Calculated properties

| Crystal | System | Theory | Remark | Result |
|---|---|---|---|---|
| a-In–Ga–Zn–O with cation ratio In:Ga:Zn = 1:3:6 | Ga atom (bonded to 4 O; to 5 O without the defect; 2.86 Å from the defect) at an O vacancy (charge +2; the missing O was bonded to 1 Ga and 3 Zn; nearest metals Zn at 2.1 Å, Zn at 2.4 Å, Ga at 2.5 Å, Ga at 2.9 Å and Zn at 3.2 Å) | DFT-r2SCAN | such values missed their lab check; a learned potential made the glass; the structure isn't a minimum in HSE06; includes a lasting rearrangement of the glass | ⁷¹Ga C_Q -20.9 MHz; asymmetry parameter of the nuclear quadrupole interaction 0.88 |
| low-density amorphous InGaZnO4 (5.53 g/cm³) | Ga atom (neighbours O at 1.83, 1.85, 1.89 and 1.90 Å; nearest metal Ga at 2.66 Å; 2.74 Å from the defect) at an O vacancy (charge +2; the missing O was bonded to 1 In, 2 Ga and 1 Zn; nearest metals In at 2.4 Å, Ga at 2.5 Å, Zn at 2.5 Å, Ga at 2.7 Å and Ga at 3.3 Å) | HSE06 on r2SCAN geometries | such values missed their lab check; a learned potential made the glass | ⁷¹Ga C_Q -23.4 MHz; asymmetry parameter of the nuclear quadrupole interaction 0.51 |
| amorphous In-Ga-Zn oxide (In:Ga:Zn = 1:2:1) | Ga atom (bonded to 4 O; 3.01 Å from the defect) at interstitial H (charge -1; as H on metal; nearest metals Ga at 1.5 Å, Ga at 2.7 Å, In at 2.8 Å, Ga at 3.0 Å and Ga at 3.0 Å) | DFT-r2SCAN | such values missed their lab check; a learned potential made the glass; usually not the lowest form at this charge; includes a lasting rearrangement of the glass | ⁷¹Ga C_Q -10.7 MHz; asymmetry parameter of the nuclear quadrupole interaction 0.57 |
| amorphous Ga-Zn mixed oxide with a molar Ga-to-Zn ratio of 5:1 | Ga atom (bonded to 4 O; 3.49 Å from the defect) at interstitial H (charge +1; as a hydroxyl; nearest metals Zn at 2.4 Å, Ga at 2.6 Å, Ga at 2.6 Å, Zn at 2.8 Å and Zn at 2.8 Å) | HSE06 on r2SCAN geometries | such values missed their lab check; a learned potential made the glass | ⁷¹Ga C_Q 7.8 MHz |